DFT results

Formula; Space group; System; Method; Remark; Result
CuBC4N4; P-43m, No. 215; Al_Cu center, site fraction 1/4; DFT (PBEsol); -; "total magnetization of the cell 2 μB; largest on-site spin moment 0.082 μB"
Au2In3; P63/mmc; (0001) surface, 19.9 Å film; mBEEF; doubtful; D(E) averaged from about 0.2 eV below to about 0.2 eV above EF 0.393 states/eV per atom
FeW3; Fm-3m, No. 225; (110)-oriented surface, 4.4 Å thick film; EAM (force field); -; E_surf 2.45 J m-2
chalcopyrite CuInS2; I-42d; Ru substituting for In, 1 in 8; r2SCAN0; -; "total magnetization of the cell 1 μB; largest on-site spin moment 0.932 μB"
Zr2Si; I4/mcm; Li substituting for Si, 1 in 8; BEEF-vdW; -; D(E) averaged from about 0.4 eV below to about 0.4 eV above EF 0.761 states/eV per atom
YClBr2; C2/m, No. 12; two-dimensional crystal, 3 layers thick; HSE06+D3(BJ); -; electron affinity (EA) 3.14 eV
HfZr4C5; C2/m, No. 12; V_Zr[0] center (site 2 of 2), pure-element reservoirs, 30-atom supercell; SevenNet-0 (machine-learned potential); -; defect formation enthalpy ΔHf 8.16 eV
KB2SbO6; R-3, No. 148; Mo_Sb center, site fraction 1/4; r2SCAN+D3(BJ)-ATM; -; calculated electronic gap between occupied and empty levels 0.729 eV
Ti4Ta2C5; C2/m, No. 12; (110)-oriented surface, 13.3 Å thick film; AM05; -; E_vac − EF 2.41 eV
ScCoSn4; Fmmm; Zn substituting for Co, 1 in 4; SevenNet-0 (machine-learned potential); -; substitution energy E_sub 0.52 eV
Y6LiCu11Sn3Ge9; P2, No. 3; -; AM05; -; D(E) averaged from about 0.4 eV below to about 0.4 eV above EF 0.323 states/eV per atom
CaV2Ga4; I4/mmm, No. 139; -; rMS-RPBEl; -; D(E) averaged from about 0.2 eV below to about 0.2 eV above EF 0.633 states/eV per atom
MgMnBi2S4Cl2; C2/m, No. 12; Cl_i[0] center, pure-element reservoirs, 30-atom supercell; DFT-LDA; "not the ground state; doubtful: it includes the strain energy of another functional's geometry"; defect formation enthalpy ΔHf 0.15 eV
Mg3Ir2PdIn3; P-62m; (10-10) surface, 6.6 Å film; HSE06 hybrid DFT; doubtful: it includes the strain energy of another functional's geometry; E_surf 1.34 J m-2
Ti3Ir2Ge3; P-62m, No. 189; Ga_Ge center, site fraction 1/9; r2SCAN meta-GGA; -; "unit-cell edge length a 7.057 Å; c-axis lattice parameter 2.924 Å; average nearest-neighbor distance at the 10-coordinate dopant site 2.784 Å; relative variation of the volume per atom -0.131 %"
Sb4AsTe7; P-3m1; Cl substituting for Te (site 4 of 4), 14.3% Cl; r2SCAN meta-GGA; -; D(E) averaged from about 0.4 eV below to about 0.4 eV above EF 0.348 states/eV per atom
NiCu3Ag3Zn; Amm2, No. 38; -; DFT-LDA; doubtful: it includes the strain energy of another functional's geometry; enthalpy of mixing ΔH_mix from the P4/mmm end members NiCu6Zn and NiAg6Zn 66.73 meV atom⁻¹
mitrofanovite Pt3Te4; -; Ag_Pt center (next to 3 Pt and 3 Te), site fraction 1/12; TM; -; D(E) averaged from about 0.4 eV below to about 0.4 eV above EF 0.339 states/eV per atom
HfPtAl; P-62m, No. 189; -; DFT (PBEsol); -; D(E) averaged from about 0.4 eV below to about 0.4 eV above EF 0.360 states/eV per atom
Fe2Co3Ge; P-3m1; -; MVS; -; net magnetic moment μ 1.81 μB/atom
Sr2Au4InGa3; P-4m2; -; r2SCAN meta-GGA; -; "unit-cell edge length a 4.519 Å; c-axis lattice parameter 10.86 Å"
FeAl6Si2; P-62m, No. 189; (10-10)-oriented surface, 5.8 Å thick film; DFT-LDA; -; net magnetic moment μ 0.02 μB/atom
Sc2PdCu; Fm-3m, No. 225; O_i[0] center, pure-element reservoirs, 32-atom supercell; HSE06 hybrid DFT; doubtful: it includes the strain energy of another functional's geometry; defect formation enthalpy ΔHf -3.68 eV
Pd2Al; Pnma, No. 62; Au_Al center, site fraction 1/8; DFT-LDA; doubtful: it includes the strain energy of another functional's geometry; substitution energy E_sub 2.49 eV